First-principles data

tetragonal NbAgIn2 (P4/mmm, No. 123) was studied in r²SCAN, where its real part of the dielectric function at 633 nm equals 9.3 and its imaginary permittivity ε″ at 633 nm equals 16.
Within r²SCAN, RuO2F (Pnna) is found to have an avg. Bader vol. (Ru) of 10.3 Å3, an avg. Bader vol. (O) of 14.5 Å3 and an avg. Bader vol. (F) of 13.7 Å3.
Cu3(SeO3)2Cl2 (C2/m) was studied in r²SCAN+U+rVV10, where its energy above the convex hull equals 6 meV/atom and its ρ_calc equals 4.41 g cm⁻³.
Within HSE, tetragonal Tl2SeF (P4/nmm, No. 129) is found to have a calculated band-gap energy of 0.00 eV.
Within r²SCAN, BaCu4SbP2 (P4/mmm) is found to have a mean atomic volume of 19.0 Å³/atom.
Within r²SCAN, tetragonal CuSc5Se4 (I4/m, No. 87) is found to have a C16 of -13.4 GPa.
Within r²SCAN+rVV10, triclinic C14H14O3 (P-1, No. 2) is found to have a ∂E_g/∂p of -48.7 meV/GPa, a calculated band gap volume deformation potential of 0.66 eV, a calculated volume deformation potential of the minimum direct band gap of 0.66 eV and a bulk modulus of 13.5 GPa.
Within r²SCAN, Cs2Cu(CO3)2 (Fdd2) is found to have an energy above the convex hull of 0.0 meV/atom, an E_coh of 5.01 eV atom⁻¹ and a ρ_calc of 3.89 g cm⁻³.
La2AgO2 (I4/mmm) was studied in r²SCAN, where its silver 4d occupation number per atom equals 9.8, its DOS-weighted average of E − E_F over occupied Ag 4d states equals -4.79 eV, its lanthanum 5d occupation number per atom equals 1.4, its DOS-weighted average of E − E_F over occupied La 5d states equals -4.26 eV, its lanthanum 4f occupation number per atom equals 0.2 and its DOS-weighted average of E − E_F over occupied La 4f states equals -4.19 eV.
triclinic C6H9N3O5 (P-1, No. 2) was studied in r²SCAN+rVV10, where its density-of-states mass of conduction electrons equals 4.2 m_0, its effective density of states in the conduction band at 300 K equals 2.2e+20 cm⁻³, its energy separation to the next conduction band equals 0.08 eV, its hole effective mass equals 8.2 m_0, its m*_DOS,h equals 10 m_0 and its effective valence band density of states (300 K) equals 8.1e+20 cm⁻³.
tetragonal ZrCrPt14 (P4/mmm, No. 123) was studied in r²SCAN, where its mean atomic volume equals 15.4 Å³/atom.
orthorhombic Sr2MnPt2 (Immm, No. 71) was studied in r²SCAN, where its distance between the nearest manganese and platinum atoms equals 2.64 Å and its distance between the nearest strontium and platinum atoms equals 3.21 Å.